hexagonal Er3Co2Ga4 (space group P-6, no. 174) was studied in r²SCAN, where its heat of formation equals -0.54 eV atom⁻¹.
Within derived from the RPA on the spins' coupling (on r²SCAN+U's orbitals), alpha-iron(II) sulfate (remark: too small to rank the orders) is found to have a RPA energy of the ferromagnetic state relative to the most stable antiparallel order of 4 meV per magnetic atom.
tetragonal MgNi4As2 (space group P4_2/mnm, no. 136) was studied in r²SCAN, where its mean atomic volume equals 13.3 Å³ per atom.
triclinic Gd3(BO3)S3 (space group P-1, no. 2) was studied in r²SCAN, where its G equals 48 GPa and its Young's modulus (Y) equals 124 GPa.